{"formula": "MgRh5Hg2B2", "sg": "P4/mbm, #127", "xc": "DFT (r2SCAN)", "calculated density [g/cc]": 11.62, "energy above the lowest-energy combination of other phases [meV per atom]": 145, "cohesion energy [eV atom⁻¹]": 4.43, "electronic DOS g(E_F) [per eV per atom]": 0.35}
{"formula": "ZnGeTeO6", "sg": "P312, #149", "xc": "DFT-PBE", "mean atomic volume [A^3/atom]": 11.3}
{"formula": "thallium bismuth selenide (TlBiSe2)", "sg": "R-3m, #166", "xc": "r2SCAN+rVV10", "calculated density [g/cc]": 8.05, "energy above the lowest-energy combination of other phases [meV per atom]": -48, "cohesion energy [eV atom⁻¹]": 3.08}
{"formula": "Li5Al3Si2As2", "sg": "I-4m2", "xc": "hybrid DFT (HSE06)", "E_f [eV atom⁻¹]": -0.52}
{"formula": "bismuth monochloride (BiCl)", "sg": "C2/m, #12", "xc": "r2SCAN+D4", "highest pure quadrupole resonance frequency of bismuth-209 [MHz]": 285.8}
{"formula": "hafnium nitride chloride (HfNCl)", "sg": "Pmmn, #59", "xc": "r2SCAN+D4", "calculated band gap [eV]": 2.55, "experimental value": "HfNCl (β, R-3m): band gap 3.5 eV (indirect, approximate)"}
{"formula": "NbP3", "sg": "Pnma", "xc": "DFT (r2SCAN)", "calculated density [g/cc]": 4.35, "energy above the lowest-energy combination of other phases [meV per atom]": 198, "cohesion energy [eV atom⁻¹]": 4.53, "electronic DOS g(E_F) [per eV per atom]": 0.17}
{"formula": "RbAuH2", "sg": "P6_3/mmc, #194", "xc": "an optimally tuned hybrid with spin-orbit coupling", "calculated band gap [eV]": 5.76}
{"formula": "potassium hexahydroxostannate (K2Sn(OH)6)", "sg": "R-3, #148", "xc": "r2SCAN+rVV10, at 0 K, by one route", "spontaneous polarization [μC cm⁻²]": 0.0}
{"formula": "YMgS2", "sg": "R-3m, #166", "xc": "r2SCAN+rVV10, from the optical spectrum", "ħω_p (Drude) [eV]": 4.31}
{"formula": "Ta4N5", "sg": "I4/m, #87", "xc": "r2SCAN, for the best-conducting or the mean polarisation", "photon energy at which the interband ε_2 reaches 1 for the best-conducting or the mean polarization [eV]": 0.80, "energy of the first plasmon for the polarisation of highest conductivity or averaged over polarisations [eV]": 3.05}
{"formula": "K2Lu2HfO6", "sg": "C2/m", "case": "gap: HSE06, wavelength: 589, thickness: 500", "xc": "r2SCAN+rVV10 with independent particles and HSE06's gap, at 589 nm", "sub-direct-gap refractive index n(589 nm)": 1.83, "birefringence Δn at 589 nm for a photon energy below the direct gap": 0.104}